Calculated properties

DFT (LDA) run on Au5Pb2O6 (P-31m) finished: density of states within about 0.4 eV of the Fermi energy = 0.270 states/eV per atom
DFT-PBEsol run on ZrNi6Si6 (P6/mmm), +1.5% uniaxial strain along [0001] finished: density of states within about 0.4 eV of the Fermi energy = 0.589 states/eV per atom, total energy per atom referenced to zero strain = 3.411 meV/atom, axial stress under uniaxial loading (tensile positive) = 5.750 GPa
DFT (LDA) run on BaMoP2O8 (C2/m) (remark: doubtful) finished: density of states within about 0.4 eV of the Fermi energy = 0.253 states/eV per atom, spin polarization around the Fermi energy = 91.80 %
SCAN run on W2Sn2S3Se5 (P3m1) finished: density of states within about 0.4 eV of the Fermi energy = 0.175 states/eV per atom
WC run on Sr3Nb2TiO9 (P-3m1) finished: density of states within about 0.4 eV of the Fermi energy = 0.218 states/eV per atom
LAK run on YInGaP3 (C2/m) finished: density of states within about 0.4 eV of the Fermi energy = 0.218 states/eV per atom
DFT-PBE run on Ta5Ge3 (I4/mcm), +1% biaxial strain in the (001) plane finished: density of states within about 0.4 eV of the Fermi energy = 0.394 states/eV per atom, total energy per atom referenced to zero strain = 3.689 meV/atom, mean biaxial stress (tension positive) = 3.484 GPa
DFT-r2SCAN run on OsRu3B8 (Amm2) finished: density of states within about 0.4 eV of the Fermi energy = 0.215 states/eV per atom